Simulation summary

[r²SCAN] monoclinic SrB2Se4 (space group Cc): static dielectric constant = 11.1
[r²SCAN] beta-CaP2O6: static dielectric constant = 6.7
[r2SCAN+U and HSE06] tetragonal Mg30NiCoO32 (space group P4/mmm): static dielectric constant = 9.8
[r2SCAN+rVV10 and HSE06] rhombohedral CrSnS3 (space group R-3): static dielectric constant = 15.4
[r2SCAN and r2SCAN+rVV10] PrLuSe3 (space group Cmcm): static dielectric constant = 17.4
[r2SCAN and HSE06] monoclinic CuGeO3 (space group P21/c): static dielectric constant = 10.8
[PBEsol+U] murdochite-type Mg6MnO8: static dielectric constant = 9.2
[r2SCAN and HSE06] trigonal Gd2CF2 (space group P-3m1): static dielectric constant = 31.3